First-principles data

TiTaAl₄ (space group Amm2) ((010) biaxial strain, ε = +2%) was studied in PET-OMAD-S (machine-learned potential), where its E_strain equals 8.547 meV/atom and its mean in-plane stress (negative in compression) equals 4.317 GPa. Within PBEsol, ordered SrZr₀.₅Ti₀.₅O₃ (space group I4/m) is found to have an enthalpy of formation of -3.54 eV atom⁻¹. Within LDA, Ag (space group Fm-3m) is found to have a D(E) averaged from about 0.2 eV below to about 0.2 eV above E_F of 0.256 states/eV per atom and a ⟨v_F⟩ of 14.47 10⁵ m/s. ordered In₀.₂Ga₀.₆Al₀.₂As (space group R3m) was studied in LDA, where its calculated band gap equals 0.00 eV. Within r2SCAN+D3(BJ), 4H-SnS₂ (space group P6₃mc) is found to have a cell volume per atom of 23.0 Å³/atom. Within HSE06@PBE, GeBi₃SbSe₇ (space group P3m1) (remark: doubtful: the step to a band edge, which was taken from another method's bands, may not hold here) is found to have a calculated band gap of 0.44 eV. Within PET-MAD-S 1.6 (machine-learned potential), Cs₂RbBiH₆ (space group Fm3̄m) is found to have a lowest optical-branch frequency at the BZ center (negative for an imaginary mode) of -79.18 cm^-1. Within LDA, Mg₆SeTe₅ (space group Cmmm) ((001) biaxial strain, ε = +0.8%) is found to have an E_strain of 1.130 meV/atom and a mean in-plane stress (negative in compression) of 0.859 GPa. Within LDA+SOC, TaWAs₂ (space group Pmm2) ((100) biaxial strain, ε = -3.6%) is found to have a calculated band gap of 0.00 eV. Within PBE, ErAuAl (space group F-43m) is found to have a density of 8.953 g cm⁻³, an average nearest-neighbor distance ⟨d_NN⟩ of 2.867 Å, a unit cell dimension a of 6.621 Å and a ⟨d_NN⟩ (Er site, 4-fold coordination) of 2.867 Å. Nb₃TiO₈ (space group P4̄3m) was studied in PBE, where its calculated band gap equals 0.00 eV. PtCoNi6 (space group R-3m) was studied in SevenNet-l3i5 (machine-learned potential), where its enthalpy of formation equals 0.05 eV atom⁻¹.